DFT results

Formula, Case, Functional, Remark, Enthalpy at 298 K relative to the separated reactants [kJ/mol]
the reactant complex of the gas-phase abstraction Ru(C2H5)Cp(CO)2 + H → Ru(C2H4)Cp(CO)2 + H2, doublet, ωB97M-V//ωB97X-D3(BJ), not checked against measurements, 0.6
"reactant-side complex (gas-phase ligand exchange, Si(OCH3)4 + BH3 → SiH(OCH3)3 + BH2OCH3)", in the singlet electronic state, ωB97M-V//ωB97X-D3(BJ), not checked against measurements, -77.3